First-principles data

With r2SCAN, we obtain for Zr3CoAl3Sn2 [P-62m] a local magnetic moment on Zr of 0.06 μ_B and a local magnetic moment on Co of 1.11 μ_B.
With r2SCAN, we obtain for K3 O3 Se1 V1 [P2<sub>1</sub>/m] a band gap E<sub>g</sub> neglecting spin-orbit coupling (r2SCAN) of 3.09 eV.
With r2SCAN, we obtain for Ge2 La1 Pd5 Sr1 [P4/mmm] an average partial charge on strontium by Bader partitioning of 1.31 e, an average partial charge on lanthanum by Bader partitioning of 1.69 e, an average partial charge on palladium by Bader partitioning of -0.58 e and an average partial charge on germanium by Bader partitioning of -0.04 e.
Calculations on In1 Rh2 Zr2 [P4/mbm] with r2SCAN yield a D(E<sub>F</sub>) of 0.59 per eV per atom.